| Compound | Symmetry | System | Functional | Remark | Result |
|---|---|---|---|---|---|
| CrB-type SrGe | Cmcm | r2SCAN structure, axes c < a < b | LAK | - | specific Sharvin conductance, (001) plane 0.205 ×10¹⁵ S/m²; specific Sharvin conductance, (100) plane 0.144 ×10¹⁵ S/m²; specific Sharvin conductance, (010) plane 0.0851 ×10¹⁵ S/m²; specific Sharvin conductance, (110) plane 0.141 ×10¹⁵ S/m²; specific Sharvin conductance, (101) plane 0.187 ×10¹⁵ S/m²; specific Sharvin conductance, (011) plane 0.195 ×10¹⁵ S/m² |
| BaMg₄Si₃ | P4/mmm | r2SCAN structure | r2SCAN | - | specific Sharvin conductance, (001) plane 0.0482 ×10¹⁵ S/m²; specific Sharvin conductance, (100) plane 0.0676 ×10¹⁵ S/m²; specific Sharvin conductance, (110) plane 0.0716 ×10¹⁵ S/m²; specific Sharvin conductance, (101) plane 0.0678 ×10¹⁵ S/m²; specific Sharvin conductance, (111) plane 0.0699 ×10¹⁵ S/m² |
| 1T-PdTe₂ | - | r2SCAN structure | r2SCAN + SOC | without dispersion, so weakly bound layers or chains may lie too far apart | specific Sharvin conductance, (0001) plane 0.489 ×10¹⁵ S/m²; specific Sharvin conductance, (10-10) plane 0.524 ×10¹⁵ S/m²; specific Sharvin conductance, (11-20) plane 0.530 ×10¹⁵ S/m²; specific Sharvin conductance, (10-11) plane 0.511 ×10¹⁵ S/m² |
| ScCd₃ | P6₃/mmc | r2SCAN structure | r2SCAN + SOC | - | specific Sharvin conductance, (0001) plane 0.532 ×10¹⁵ S/m²; specific Sharvin conductance, (10-10) plane 0.495 ×10¹⁵ S/m²; specific Sharvin conductance, (11-20) plane 0.504 ×10¹⁵ S/m²; specific Sharvin conductance, (10-11) plane 0.532 ×10¹⁵ S/m² |
| C14 Laves phase KPb₂ | - | r2SCAN structure | PBEsol | - | specific Sharvin conductance, (0001) plane 0.302 ×10¹⁵ S/m²; specific Sharvin conductance, (10-10) plane 0.314 ×10¹⁵ S/m²; specific Sharvin conductance, (11-20) plane 0.334 ×10¹⁵ S/m²; specific Sharvin conductance, (10-11) plane 0.336 ×10¹⁵ S/m² |
| CsCl-type IrAl | - | r2SCAN structure | HSE06 | - | specific Sharvin conductance, (001) plane 0.287 ×10¹⁵ S/m²; specific Sharvin conductance, (110) plane 0.278 ×10¹⁵ S/m²; specific Sharvin conductance, (111) plane 0.277 ×10¹⁵ S/m² |
| Mo₂CoB₂ | Immm | r2SCAN structure, axes a < b < c | PBEsol | - | specific Sharvin conductance, (001) plane 0.578 ×10¹⁵ S/m²; specific Sharvin conductance, (100) plane 0.710 ×10¹⁵ S/m²; specific Sharvin conductance, (010) plane 0.787 ×10¹⁵ S/m²; specific Sharvin conductance, (110) plane 0.731 ×10¹⁵ S/m²; specific Sharvin conductance, (101) plane 0.693 ×10¹⁵ S/m²; specific Sharvin conductance, (011) plane 0.739 ×10¹⁵ S/m² |
| CaPdPb | Pnma | r2SCAN structure, axes b < a < c | r2SCAN + SOC | - | specific Sharvin conductance, (001) plane 0.323 ×10¹⁵ S/m²; specific Sharvin conductance, (100) plane 0.283 ×10¹⁵ S/m²; specific Sharvin conductance, (010) plane 0.370 ×10¹⁵ S/m²; specific Sharvin conductance, (110) plane 0.352 ×10¹⁵ S/m²; specific Sharvin conductance, (101) plane 0.324 ×10¹⁵ S/m²; specific Sharvin conductance, (011) plane 0.369 ×10¹⁵ S/m² |